At the r2SCAN+rVV10 level, Pd(001) on BaO(001) (rock salt structure) (remark: this method failed a lab check: a work of adhesion's change between two substrates) shows an interfacial work of separation of 1.26 J m⁻², an adhesion energy W_ad (capped at twice the metal's surface energy) of 1.26 J m⁻² and an equilibrium contact angle of 114 °.
According to r2SCAN+rVV10 with HSE06 band edges, a cubic BaS(100)/hexagonal MoTe₂(0001) heterostructure has a valence band discontinuity ΔE_v (positive if higher in BaS) of -0.0249 eV and a conduction band discontinuity ΔE_c (positive if higher in BaS) of 1.83 eV.
At the r2SCAN+rVV10 level, ZnPS3 on GeS shows an interlayer adhesion energy of 15.8 meV/Å^2, a separation between the two sheets of 3.38 Å and an interfacial dipole shift of -0.0974 eV.
According to r2SCAN+rVV10, tetragonal CuAl₂(110) on a hexagonal TaB₂(101̄1) substrate has an interfacial work of separation of 2.42 J m⁻², a shortest distance across the interface of 2.20 Å and a Φ(CuAl₂) − Φ(TaB₂) of -0.108 eV.
At the r2SCAN+rVV10 level, bct In(101) on a hexagonal WN(101̄0) substrate, fit 3 shows an interfacial work of separation of 0.989 J m⁻², a shortest distance across the interface of 2.35 Å and a Φ(In) − Φ(WN) of -1.13 eV.
At the r2SCAN+rVV10 with HSE06 band edges level, Cmcm ScGe2(010) on P-3m1 CaMg2N2(10-11), fit 3 (remark: this method failed a lab check: a barrier's change between two metals on one substrate) shows a Schottky barrier height for electrons of 2.51 eV and a Schottky barrier height for holes of 0.792 eV.
According to r2SCAN+rVV10, hexagonal Sr(0001) on a tetragonal Cs₂HgO₂(101) substrate, fit 3 (remark: this method failed a lab check: work of separation) has an interfacial work of separation of 1.27 J m⁻².
According to r2SCAN, amorphous ZrO₂ with a MoW metal gate (remark: a learned potential made the glass) has a vacuum WF of the gate electrode with the dielectric removed of 4.08 eV and an unrelaxed W_ad of 2.90 J m⁻².